According to EAM (force field), PtAg5 in #187 (remark: without LO-TO splitting) has a highest Γ-point phonon frequency of 170 cm-1. According to DFT-LDA, FeZn2 in #63 has a density of states N(E) averaged over approximately EF ± 0.2 eV of 0.446 states/eV per atom, a spin polarization near EF of -23.33 % and a largest atomic spin magnetic moment of 2.203 Bohr magnetons.